DFT results

Formula; Symmetry; Case; Functional; Remark; Result; measured
Sr₂SiO₄; I4/mmm; -; DFT (PBEsol); -; "elastic stiffness coefficient c13 88.33 GPa; elastic stiffness coefficient c33 251.2 GPa; elastic stiffness coefficient c44 74.65 GPa; Poisson's ratio (Hill) 0.247; isotropic aggregate VP 6.860 km/s; polycrystalline transverse sound velocity 3.975 km/s"; -
BaRhCl6; R-3m; -; AM05; -; "N(E) within ~0.2 eV of EF 0.833 states/eV per atom; DOS spin polarization near EF -18.76 %; largest on-site spin moment 0.259 Bohr magnetons"; -
Rb4HClBr2; P2/m; -3% uniaxial strain along [001]; r²SCAN+D4; -; calculated smallest direct gap 4.239 eV; -
Zn₃GaO₄; I4̄2m; -; r2SCAN meta-GGA; -; ΔEf -1.56 eV per atom; -
BaLi2Se2; I4/mmm; -; WC; -; ΔEf -1.56 eV per atom; -
LaH2I; R-3m; -; vdW-DF-C09; without LO-TO splitting; highest Γ-point phonon frequency 1071 1/cm; -
TiAuIn; F4̄3m; -; HSE06 hybrid DFT; -; effective mass of electrons 0.53 m_e; -
Sr3Lu2Ag2O5Se2; I4/mmm; -; DFT-LDA; -; hole effective mass (harmonic mean over directions) 0.630 m_e; -
LiMnBr₄; I4̄; -; AM05; -; average volume per atom 30.7 Å3/atom; -
SnGe₃O₄; I4mm; -; HSE06 hybrid DFT; doubtful: it includes the strain energy of another functional's geometry; mixing energy relative to SnO and GeO in the P4/nmm structure 5.257 meV atom⁻¹; -
GaBP₂; P3m1; -; HSE06 hybrid DFT; -; average volume per atom 15.8 Å3/atom; -
Mo2RuIr5Al4; I4/mmm; -; HSE06 hybrid DFT; -; calculated band-gap energy 0.00 eV; -
MgZnSi; F4̄3m; -; DFT (PBEsol); -; "N(E) within ~0.2 eV of EF 0.175 states/eV per atom; average Fermi velocity 7.583 10⁵ m/s; shear modulus (VRH average) 31.56 GPa; Young's modulus (Voigt–Reuss–Hill average) 82.42 GPa; elastic stiffness coefficient c11 104.4 GPa; elastic stiffness coefficient c12 54.00 GPa"; -
Sr₄La₂AlInO₂; I4/mmm; cell parameters taken from Ca₄La₂AlInO₂; vdW-DF-C09; -; N(E) within ~0.2 eV of EF 0.430 states/eV per atom; -
Li₃Sb; Fm3̄m; strained +1.2% in shear between [110] and [001]; HSE06 hybrid DFT; -; "mean nearest-neighbour (NN) spacing 2.804 Å; smallest first-neighbour distance of antimony 2.803 Å; maximum first-shell Sb–neighbour separation r_max 2.838 Å"; -
hcp Ag; P6₃/mmc; (112̄0)-plane biaxial strain: -1%; DFT-LDA; -; calculated band-gap energy 0.00 eV; unstrained Ag (Fm-3m): band gap = 0 eV (a metal, no gap)